GeH(SiH₃)(OH)-SiH₃ + OH⁻ + N(CH₃)₄⁺ reaction (aqueous, Ge-Si cleavage, SiGe cluster model), explicit solvation by 3 extra waters, 1 molar etchant in preassociated form, direct channel, not via an adduct by r2SCAN-D4/SMD//B3LYP-D4 (remark: this method missed its lab check; the change with temperature is unreliable; ωB97M-V's barriers for Ge and SiGe are far above those from measured etch rates) → log10 of the reaction rate per bond in 1/s from the Eyring equation at 80 °C with the preassociated etchant complex at 1 M -1.8